{"formula": "α-cristobalite SiO₂(101) surface with a single-silanol density of 4.9 nm⁻²", "case": "reaction O-Fe(acac)2* + H2O → O-Fe(OH)(acac)* + Hacac (co-reactant's ligand exchange; following O-H* + Fe(acac)3 → O-Fe(acac)2* + Hacac; the grafted Fe is bonded to one O of the surface), 1.63 nm² slab cell", "xc": "r2SCAN+rVV10", "remark": "not checked against measurements", "precursor-state adsorption energy before reaction (negative = bound) [eV]": -0.86, "net reaction energy including product desorption, from separated reactants to separated products [eV]": 0.78, "energy change from separated reactants to products still adsorbed on the surface [eV]": 0.07, "E_des of the gaseous product [eV]": 0.72}
{"formula": "Ge(100)(2×1) with two Br atoms per dimer (one on each Ge)", "case": "etch step (*Ge)2(*GeBr)GeBr + HF(g) → (*Ge)2(*GeBr)GeF + HBr(g) (HF replacing Br), periodic slab with a lateral area of 1.28 nm²", "xc": "HSE06-D3(BJ)//r2SCAN+rVV10 with a ωB97M-V cluster correction", "remark": "not checked against measurements", "adsorption energy of the pre-reaction complex (negative if exothermic) [eV]": -0.21, "reaction energy ΔEr (free reactants → free products) [eV]": 0.61, "relative energy of the adsorbed product state (separated reactants = 0) [eV]": 0.37, "desorption energy of the gas-phase product [eV]": 0.24}
{"formula": "(100) face of silicon in the 2×1 reconstruction, with each dimer passivated by one NH₂ and one H and NH₂ confined to one side of the row", "case": "etch step (*Si)2(*SiH)Si(NH2) + HBr(g) → (*Si)2SiBr(NH2) + *SiH2 (HBr breaking the Si-Si dimer bond), periodic slab with a lateral area of 1.18 nm²", "xc": "HSE06-D3(BJ)//r2SCAN+rVV10 with a ωB97M-V cluster correction", "remark": "not checked against measurements; a proton is already shared or passed in the adsorbed state", "adsorption energy of the pre-reaction complex (negative if exothermic) [eV]": -1.02}
{"formula": "(0001) surface of β-Si₃N₄ covered by 6.0 NH₂ and 6.0 NH per nm²", "case": "reaction N-SiH2(NEt2)* + NH2 → N-SiH2(NH2)* + NEt2 (ligand's substitution by a radical; following N-H* + SiH2(NEt2)2 → N-SiH2(NEt2)* + HNEt2; the grafted Si is bonded to one NH of the surface), 1.50 nm² slab cell", "xc": "r2SCAN+rVV10", "remark": "not checked against measurements; the surface has already gained unpaired spins", "precursor-state adsorption energy before reaction (negative = bound) [eV]": -0.56}